At the r2SCAN+rVV10 level, the reaction O-H* + ScCp3 → O-Sc(C5H5)2* + CpH (first ligand exchange) on (101) face of α-cristobalite (SiO2) bearing 4.9 single silanols (≡Si–OH) per square nanometre (periodic cell with a 1.63 nm² cross section) shows a zero-point correction to the barrier height measured from the adsorbed reactants of -0.11 eV, a zero-point correction to E_TS − E(separated reactants) of -0.15 eV and a ZPE(separated products) − ZPE(separated reactants) of -0.05 eV.